HfSiO4 (I41/amd), interstitial Mg, in the growth that favours it most
functional: r²SCAN with HSE06 band edges
remark: further charges may be stable
defect formation energy ΔH$_D$,q (q = +2, E$_F$ = E$_V$): -5.29 eV